First-principles data

| Compound | Space group | System | Theory | Remark | Mean Fermi velocity vF [×10⁵ m/s] |
|---|---|---|---|---|---|
| HfPtSi | Pnma, No. 62 | r2SCAN-optimized geometry with lattice parameters b < a < c | DFT (PBEsol) | - | 3.41 |
| Zr2NiAs2 | P63/mmc | r2SCAN structure | HSE06 hybrid DFT | - | 6.13 |
| Ti2AlN MAX phase | - | r2SCAN-relaxed structure | LAK | - | 4.54 |
| LaAu | Pnma, No. 62 | r2SCAN-relaxed structure, b < c < a | HSE06 hybrid DFT | - | 4.54 |
| YZnSn | P63/mmc, No. 194 | r2SCAN-relaxed structure | DFT (PBEsol) | - | 5.46 |
| SrZnSi | P63/mmc, No. 194 | r2SCAN-relaxed structure | HSE06 hybrid DFT | - | 4.23 |
| Rh2P | Fm-3m, No. 225 | r2SCAN-relaxed structure | r2SCAN meta-GGA | - | 9.19 |
| V3CAs | Cmcm | r2SCAN structure, axes a < c < b | LAK | - | 3.20 |
| La3V2N6 | I4/mmm, No. 139 | r2SCAN-relaxed structure | r2SCAN+SOC | - | 4.32 |
| tetragonal WSi2 | - | r2SCAN-relaxed structure | r2SCAN+SOC | - | 7.62 |
| Pt2Sn3 | P63/mmc, No. 194 | r2SCAN-relaxed structure | r2SCAN+SOC | - | 8.96 |
| C14 Cu2Cd | - | r2SCAN-relaxed structure | HSE06 hybrid DFT | - | 11.6 |
| LaPd2Ga3 | P6/mmm | r2SCAN structure | HSE06 hybrid DFT | - | 9.16 |
| KSn2 | P63/mmc | r2SCAN structure | HSE06 hybrid DFT | - | 9.58 |
| Rh3Pb2S2 | R-3m, No. 166 | r2SCAN-relaxed structure | HSE06 hybrid DFT | - | 3.75 |
| SrMgIn3 | I-4m2, No. 119 | r2SCAN-relaxed structure | r2SCAN meta-GGA | - | 9.42 |
| Nb5Te4 | I4/m, No. 87 | r2SCAN-relaxed structure | HSE06 hybrid DFT | - | 4.48 |
| Nb3Ga2 | P4/mbm, No. 127 | r2SCAN-relaxed structure | LAK | - | 5.13 |
| Nb4CoSi | P4/mcc, No. 124 | r2SCAN-relaxed structure | HSE06 hybrid DFT | - | 2.98 |
| LaNi2Si2 | I4/mmm, No. 139 | r2SCAN-relaxed structure | HSE06 hybrid DFT | - | 6.79 |
| Y2Ni2Ga | Immm, No. 71 | structure optimized with r2SCAN, axes chosen so that c > b > a | DFT (PBEsol) | - | 4.28 |
| Zr2Cu | C2/m, No. 12 | r2SCAN-relaxed structure, b < c < a | LAK | - | 2.87 |
| NiRhP | P4/nmm | r2SCAN structure | r2SCAN+SOC | - | 6.42 |
| Sr3Sn5 | Cmcm | r2SCAN structure, axes b < a < c | LAK | - | 4.95 |
| Zr3Cu4Si4 | Immm | r2SCAN structure, axes a < b < c | r2SCAN+SOC | - | 4.41 |
| ScCoB4 | Pbam | r2SCAN structure, axes c < a < b | DFT (PBEsol) | - | 2.97 |
| ScCu4Sn | F-43m, No. 216 | r2SCAN-relaxed structure | HSE06 hybrid DFT | the lattice has imaginary phonons at 295 K in one or more functionals | 4.89 |
| BaCu | P63/mmc, No. 194 | r2SCAN-relaxed structure | r2SCAN meta-GGA | without dispersion, so weakly bound layers or chains may lie too far apart | 4.94 |
| Ta2PdSe6 | C2/m | r2SCAN structure, axes b < c < a | HSE06 hybrid DFT | without dispersion, so weakly bound layers or chains may lie too far apart | 5.27 |
| SrCd | Pm-3m, No. 221 | r2SCAN-relaxed structure | DFT (PBEsol) | - | 7.03 |
| Ti3Rh2In3 | P-62m, No. 189 | r2SCAN-relaxed structure | DFT (PBEsol) | - | 2.97 |
| Ca5Au4 | P21/c, No. 14 | at the r2SCAN equilibrium geometry, lattice constants ordered c < a < b | r2SCAN meta-GGA | - | 4.33 |